DFT results

Crystal & Case & Method & Remark & Result \\
\hline
an O vacancy with added H near the interface of Al2O3 on GaN(0001) & 1.1 Å into the amorphous Al2O3 from interface 2, the N face, (000-1), of GaN against Al2O3 & HISS & one site in one model; the defect moves or rebonds away from this site; a lower structure may be missing; the passivant doesn't stay bonded at the defect; its depth differs with its charge; not checked against measurements & binding energy of H in the p-type limit (E$_{F}$ at the GaN VBM, free-atom reference, positive if bound) 3.65 eV; H binding energy E$_{b}$ (free-atom reference, positive if bound, E$_{F}$ at GaN midgap) 1.62 eV \\
a Si vacancy with added H near the interface of nitrided SiO2 on 4H-SiC(11-20) & 2.2 Å into the 4H-SiC from interface 1 & r2SCAN & one site in one model; the defect moves or rebonds away from this site; includes a wider rearrangement of the stack; the passivant doesn't stay bonded at the defect; its depth differs with its charge; not checked against measurements & detachment energy of hydrogen as a free atom, with the charge state staying at +1 2.26 eV \\